First-principles data

r²SCAN run on Ba5CrN5 (C2/m), Cs substituting for Ba (site 2 of 4), 1 in 20 finished: a = 10.66 angstrom, lattice constant b = 11.84 angstrom, c = 9.437 angstrom, ⟨d⟩ from the doped site to its 7 NNs = 3.125 angstrom, volume change per atom = 1.288 %